Computed values

atomic Cl on the Cu(110) surface, 1.8 Cl atoms/nm², most stable site by rev-vdW-DF2 -> smallest of the three chlorine vibration frequencies in the rigid-lattice approximation 31 cm⁻¹, ν_mid(Cl) (middle of 3 modes, fixed host) 129 cm⁻¹, highest of the three vibrational frequencies of Cl (host atoms fixed) 243 cm⁻¹
interstitial Cl in the subsurface of Si-terminated CoSi2(111), energetically most favourable site 2.58–5.16 Å into the slab, at 2.0 Cl atoms per square nanometre by rev-vdW-DF2 (remark: a whole plane shifted sideways, so it may depend on the slab's size) -> smallest of the three chlorine vibration frequencies in the rigid-lattice approximation 183 cm⁻¹, ν_mid(Cl) (middle of 3 modes, fixed host) 365 cm⁻¹, highest of the three vibrational frequencies of Cl (host atoms fixed) 418 cm⁻¹
interstitial Cl in the Ir(111) subsurface, energetically most favourable site 2.15–4.3 Å into the slab, at 1.7 Cl atoms per square nanometre by rev-vdW-DF2 (remark: a whole plane shifted sideways, so it may depend on the slab's size; metastable, as a structure with a displaced host atom lies over 1 eV lower) -> smallest of the three chlorine vibration frequencies in the rigid-lattice approximation 270 cm⁻¹, ν_mid(Cl) (middle of 3 modes, fixed host) 297 cm⁻¹, highest of the three vibrational frequencies of Cl (host atoms fixed) 361 cm⁻¹
additional Cl atom in a-WSi2, in one cell, at the most stable site, with nearby atoms W 2.36, W 2.40, Si 2.82 Å away by r2SCAN (remark: a most stable site has a host atom moved to another place, and a lower one may have been missed; a learned potential made the glass) -> lowest of the three local vibrational mode (LVM) frequencies of Cl in the frozen host 165 cm⁻¹, ν2 of Cl (fixed host, ν1 ≤ ν2 ≤ ν3) 309 cm⁻¹, highest of the three Cl vibrational frequencies with host atoms fixed 348 cm⁻¹